HSE06@PBE run on wurtzite ZnSe in P63mc, (11-20) surface, 8.1 Å film finished: VBM depth below vacuum = 6.6 eV [experiment: ZnSe (F-43m): ionisation energy 6.82 eV (vacuum-cleaved surface)]